DFT results

Task: estimate the DFT-PBEsol result for Cu diffusion along the Σ3 (111)[1-10] symmetric tilt grain boundary in fcc Rh (remark: the same calculation in r2SCAN missed its lab check).
Answer: activation energy Q for diffusion parallel to [1$\bar{1}$0], incl. any defect formation 3.45 eV, activation energy Q for diffusion parallel to [11$\bar{2}$], incl. any defect formation 3.45 eV, activation energy difference relative to bulk diffusion, along the easiest direction -0.33 eV and E$_{a}$,gb(min) − E$_{a}$,bulk + ΔE$_{seg}$ -0.44 eV